DFT results

With PBEsol, we obtain for Hf2PdSi2 [Immm] an energy of formation of -0.93 eV per atom.